First-principles data

a-Nb2O5, reaction Nb-O + HBr → Nb-Br + H-O of one molecule with one Nb-O bond, in the final state of the reaction at Nb in 5-fold O coordination, cleaving a typical 1.91 Å bond to O that linked 2 Nb at an angle of 151° by r²SCAN+rVV10 (remark: a learned potential made the glass; other bonds change too; the molecule splits at another bond first; the attacked bond doesn't fully break) -> r(Nb_attacked–O_leaving) 2.19 Å, distance of the molecule's bromine atom from the attacked niobium atom 2.39 Å, distance between the Br of the molecule and the transferred H 3.04 Å, interatomic distance between the departing O and the migrating H 0.98 Å